1. L21 Cu2HfAl: DFT (r2SCAN) magnetic moment 0.00 Bohr magnetons per atom
2. Er2Ir3Si (R-3m): DFT (r2SCAN) (remark: 4f moments left out) magnetic moment 0.00 Bohr magnetons per atom
3. K1 Ta2 Te4 (No. 12): r2SCAN+rVV10 magnetic moment 0.00 Bohr magnetons per atom
4. Mg1 O10 V4 (No. 2): r2SCAN+U (remark: the magnetic order is undecided) magnetic moment 0.13 Bohr magnetons per atom
5. Ag1 Ga1 Ge1 Se4 (No. 82): r2SCANh magnetic moment 0.00 Bohr magnetons per atom
6. Mn1 Pt1 Zn2 (No. 225): DFT (r2SCAN) magnetic moment 0.97 Bohr magnetons per atom
7. LuBiO3 (R3c): r2SCANh magnetic moment 0.00 Bohr magnetons per atom
8. Mg1 Mn1 Te2 (No. 122): DFT (r2SCAN) magnetic moment 0.00 Bohr magnetons per atom